First-principles data

| crystal | space group | case | functional | remark | result |
|---|---|---|---|---|---|
| Ga2Sn2Bi | I4/mmm | neutral Ga vacancy, 25-atom cell | mBEEF | doubtful: the cells may differ in a second way, such as a distortion that only some of them made, so their differences needn't come from the stated change | N(E) within ~0.4 eV of E_F 0.453 states/eV per atom |
| pyrite-type CdSe2 | Pa-3 | - | r2SCAN meta-GGA | - | calculated largest energy gap near the Fermi level 1.015 eV; calculated occupied-unoccupied gap 1.015 eV |
| MgZnSeTe | R3m | neutral Te vacancy, 28-atom cell, from the pure elements | HSE06 hybrid DFT | doubtful: it includes the strain energy of another functional's geometry | E_f 2.8 eV |
| Hf2Pt | Fd-3m | Zr substituting for Hf (14-fold site), 1 in 16 | r2SCAN+SOC | doubtful: it includes the strain energy of another functional's geometry | ΔE_sub 0.1 eV |
| tetragonal As2LaNi | P4/nmm | (100) surface, 7.9 Å film | r2SCAN meta-GGA | - | electron work function 3.6 eV |
| cubic Au2MgSc | Fm-3m | (110) surface, 9.3 Å film | r2SCAN+SOC | doubtful: it includes the strain energy of another functional's geometry | surface formation energy 1.2 J/m2 |
| rhombohedral Ga2InRhSc4 | R-3m | (11-20) surface, 4.7 Å film | r2SCAN meta-GGA | - | electron work function 3.4 eV |
| tetragonal F2OSb2Sr2Zr2 | I4/mmm | (100) surface, 6.5 Å film | r2SCAN meta-GGA | - | electron work function 3.0 eV |
| orthorhombic Mg3O4V | Cmmm | - | PBEsol+DMFT | - | largest lasting magnetic moment of any d shell in the paramagnetic regime 2.908 μ_B; max. d-shell μ_inst 2.984 μ_B |
| tetragonal TiW2 | I4/mmm | (100) surface, 11.0 Å film | HSE06 hybrid DFT | - | electron work function 3.9 eV |
| tetragonal Ir5Nb4V | P4/mmm | (110) surface, 8.0 Å film | r2SCAN meta-GGA | - | N(E) within ~0.2 eV of E_F 1.035 states/eV per atom |
| trigonal Au2Ca2PSb | P3m1 | Bi replacing Sb, 1 in 9 | r2SCAN meta-GGA | - | lattice parameter a 4.482 angstrom; lattice constant c 8.050 angstrom; ⟨d⟩ from the doped site to its 3 NNs 2.699 angstrom; relative change in volume per atom 0.292 % |
| monoclinic CoGe4Ni3 | Pm | - | DFT (PBEsol) | - | N(E) within ~0.4 eV of E_F 0.355 states/eV per atom |
| HfZrCu6 | Pmm2 | Fe substituting for Cu (site 3 of 4), 1 in 24 | r2SCAN+rVV10 | - | ΔE_sub 1.1 eV |
| tetragonal InPd6W | P4/mmm | - | r2SCAN meta-GGA | - | lattice parameter a 3.939 angstrom; lattice constant c 7.977 angstrom |
| orthorhombic RhRu15 | Amm2 | neutral Ru monovacancy (site 1 of 11), 48-atom cell, Ru-rich | HSE06 hybrid DFT | doubtful: it includes the strain energy of another functional's geometry | E_f 2.9 eV |
| hexagonal Nb3S6Sn | P6_322 | Sb replacing Nb (site 2 of 2), 1 in 12 | SG4 | doubtful: it includes the strain energy of another functional's geometry | ΔE_sub 4.9 eV |
| L21 Fe2MnSi | - | In replacing Mn, 1 in 8 | PET-OMat-S (machine-learned potential) | - | ΔE_sub 2.4 eV |
| triclinic FeMn2Ni4Pd4Pt | P1 | - | PET-OMat-S (machine-learned potential) | - | transverse elastic wave velocity in the polycrystal 2.678 km/s; θ_D from elastic constants 374.5 K |
| tetragonal Mg3Si2 | P4/mbm | Al replacing Si, 1 in 16 | AM05 | doubtful: it includes the strain energy of another functional's geometry | ΔE_sub 0.5 eV |
| rhombohedral HfO3Zn | R3c | - | HSE06 hybrid DFT | - | lattice parameter a 5.277 angstrom; lattice constant c 14.30 angstrom; crystallographic density D_x 8.433 g cm⁻³; avg. NN distance r_NN 2.012 angstrom; average distance from Hf to its 6 nearest neighbors 2.080 angstrom |
| trigonal Ba3Fe2HfO9 | P-3m1 | - | SOGGA11-X | - | largest local magnetic moment (spin contribution) 3.966 μ_B |
| trigonal BaO6PtRu | P312 | (11-20) surface, 10.5 Å film | r2SCAN meta-GGA | - | largest local magnetic moment (spin contribution) 1.567 μ_B |
| monoclinic AuI | C2/m | nanosheet, 4 layers | r2SCAN+D3(BJ) | - | E_vac − E_VBM 4.8 eV |